Q: What does HSE give for a (11-20)-oriented film of Sc2AsSe (~10 Å thick ({110} of the parent cubic lattice), outermost Sc replaced by Bi)?
A: The near-Fermi-level density of states (DOS, window half-width ≈ 0.2 eV) is 0.211 states/eV per atom.